GGA-PBEsol gives RuNiAl2 [Fm-3m] a K0 of 196 GPa.

GGA-PBEsol gives CaSc2ZrO6 [R-3] a K0 of 108 GPa.

GGA-PBEsol predicts that SnS2 [Fd-3m] has a K0 of 41 GPa. Measurements on SnS2 (berndtite, P-3m1) find a bulk modulus of 29 GPa (single crystal, isothermal, linear P-V fit to 5 GPa, static compression).

PET-OMAD-S (machine-learned potential) gives SrYAgSe3 [Cmcm] a K0 of 47 GPa.

SevenNet-l3i5 (machine-learned potential) gives La2LuAlO6 [R-3] a K0 of 159 GPa.

GGA-PBEsol predicts that ZrMoN [Pmn21] has a K0 of 243 GPa.

GGA-PBEsol predicts that AlBiO4 [Cmmm] has a K0 of 182 GPa.

GGA-PBEsol predicts that InAsO2 [R-3m] has a K0 of 131 GPa.

GGA-PBEsol predicts that BaSbSi [P-6m2] has a K0 of 40 GPa.

GGA-PBEsol predicts that NaLi2GaI4 [I4/mmm] has a K0 of 20 GPa.

DFT-LDA gives ordered Cd0.5Zn0.5PbBi2 [I-4] a K0 of 40 GPa.

GGA-PBEsol predicts that ScAlWO6 [P-31c] has a K0 of 183 GPa.

GGA-PBEsol gives AuAlSiSe4 [I-4] a K0 of 43 GPa.

EAM (force field) gives Ta5Mo [Cmmm] a K0 of 202 GPa.

PET-MAD-S 1.6 (machine-learned potential) predicts that ordered Cd0.125Hg0.125Zn0.75Te [P3m1] has a K0 of 44 GPa.

PET-OMat-S (machine-learned potential) gives Zr2Co2Ni [Immm] a K0 of 153 GPa.